According to MACE-MPA-0 (machine-learned potential), Cu2Sc3GaO8 [R-3m, #166] (-1.5% isotropic strain within the (11-20) plane) has a volume per atom of 11.6 A^3/atom.
According to HSE06@PBE, NaZnHBr2 [Pmmm] (at 5 GPa) has a calculated direct gap Eg,dir of 3.465 eV.
According to rVV10, B1 indium phosphide has a DOS within ~0.2 eV of EF of 0.576 states/eV per atom.
At the MACE-MPA-0 (machine-learned potential) level, Ga2AlBAs4 [Cm, #8] shows a compression modulus of 73 GPa.
According to GGA-PBE, calcium cyanamide (CaCN2) [R-3m, #166] (+4.5% shear deformation between [0001] and [1-100]) has an electron effective mass of 0.62 m₀.
According to MACE-MPA-0 (machine-learned potential), iron (Fe) [I4/mmm, #139] (uniaxial strain ∥ [001]: +1.2%) has a maximum zone-centre phonon frequency ω_max of the modelled cell of 121.1 cm-1.
According to PBE+D3(BJ), In3GaSe2S2 [R3m, #160] (+2% isotropic strain within the (0001) plane) has a ΔE vs. the undeformed cell of 5.238 meV per atom and a ⟨σ∥⟩ (tension positive) of 1.582 GPa.
According to r2SCAN meta-GGA, CdZnO2 [R3m, #160] has a Voigt–Reuss–Hill shear modulus of 23.69 GPa, an isotropic Young's modulus in the Voigt–Reuss–Hill (VRH) scheme of 66.70 GPa, a stiffness matrix element C11 of 155.3 GPa, a stiffness matrix element C12 of 92.58 GPa and a stiffness matrix element C13 of 96.31 GPa.
According to PBE+U, FeNiSi2O6 [C2/c] has an enthalpy of formation of -2.52 eV per atom.
At the GGA-PBEsol level, PbZnSeTe [P3m1, #156] (remark: doubtful: it includes the strain energy of another functional's geometry) shows an enthalpy of formation of -0.31 eV per atom.
According to r2SCAN meta-GGA, TaZrC [P3m1] (on the lattice of TaVC) has a DOS within ~0.2 eV of EF of 0.575 states/eV per atom and an average Fermi velocity of 4.228 10⁵ m/s.
According to GGA-PBEsol, Pb3Ti2SiO9 [P4/mmm, #123] (at a pressure of 7.5 GPa) has a unit-cell edge length a of 3.835 angstrom, a cell length c of 11.29 angstrom, a theoretical density of 8.893 g/cc, an avg. NN distance rNN of 2.026 angstrom, a min. Si–1NN distance of 1.718 angstrom and a maximum first-shell bond length around silicon of 1.917 angstrom.
According to DFT-LDA, TiTaAl6 [Cmmm, #65] has a unit-cell edge length a of 5.354 angstrom, a b of 8.488 angstrom, a cell length c of 5.357 angstrom, a theoretical density of 5.330 g/cc, an avg. NN distance rNN of 2.672 angstrom and a min. Ta–1NN distance of 2.677 angstrom.
At the GGA-PBEsol level, strontium hydride chloride (SrHCl) [P6_3/mmc, #194] (remark: doubtful) shows a harmonic mean of the directional hole effective masses of 0.732 m₀.
According to GGA-PBE, a free-standing 2D crystal of TaMoSe4 (biaxial strain ε∥ = +1.2%) has a DOS within ~0.2 eV of EF of 0.544 states/eV per atom.
According to PBE+U, Mn2ZrTiO6 [R3] has a net magnetization of 0.00 Bohr magnetons per atom.
According to PBE+D3(BJ), CdZrO2Br2 [P4mm, #99] (at a pressure of 1 GPa) has a unit-cell edge length a of 3.676 angstrom, a cell length c of 8.217 angstrom, a theoretical density of 5.914 g/cc, an avg. NN distance rNN of 2.432 angstrom, a min. Zr–1NN distance of 2.042 angstrom and a maximum first-shell bond length around zirconium of 2.042 angstrom.
According to PBEsol+D3, SnPbGe2 [Pmn2_1, #31] (-3% isotropic strain within the (001) plane) has a DOS within ~0.2 eV of EF of 0.113 states/eV per atom.
At the HSE06 hybrid DFT level, MgZnSi2N4 [Pc, #7] shows a calculated bandgap energy of 5.00 eV.
According to GGA-PBEsol, Mn2SnS4 [Cmmm, #65] (+1.2% isotropic strain within the (001) plane) has a calculated bandgap energy of 0.00 eV.
According to PET-OMAD-S (machine-learned potential), Sn5SSe4 [R-3m, #166] has a volume per atom of 25.7 A^3/atom.
At the DFT-LDA level, rutile GeO2 [P42/mnm] (+2% uniaxial strain along [001]) shows a harmonic mean of the directional hole effective masses of 1.228 m₀, a ΔE vs. the undeformed cell of 4.719 meV per atom and an axial stress under uniaxial loading (tensile positive) of 8.272 GPa.
As measured, unstrained ZrN (cubic, Fm-3m) has a density of 7.3 g/cm³ (293 K). At the GGA-PBE level, B1 zirconium nitride (-3% isotropic strain within the (001) plane) shows a theoretical density of 7.555 g/cc, an avg. NN distance rNN of 2.229 angstrom, a min. Zr–1NN distance of 2.229 angstrom, a maximum first-shell bond length around zirconium of 2.327 angstrom and a lattice strain perpendicular to the (001) planes of 1.271 %.
According to GGA-PBEsol, Hf3TiO8 [I-42m, #121] (at a pressure of 4 GPa) has a relative change in volume ΔV/V0 of -1.842 %.